Simulation summary

[r2SCAN] cubic yttrium oxide, antimony at the yttrium position, Y sublattice position coordinated by 6 O atoms, mean separation 2.28 Å, total spin magnetization 0 μB (charge state 0), 1 μB (charge state -1), metastable state of the 0 defect (remark: one charge is never the lowest (negative U); the host also self-traps holes; such energies were too low in their lab check): vertical emission energy if radiative (hole capture at charge -1) = 2.03 eV
[HSE06] hexagonal La2O3 (space group P-3m1), vanadium (V, which isn't a vacancy) on La's site, net spin 1 μB at charge +1 and 2 μB at charge 0 (remark: such energies were too low in their lab check): vertical emission energy if radiative (electron capture at charge +1) = 0.79 eV, vertical photoionization energy (electron release from charge 0) = 3.63 eV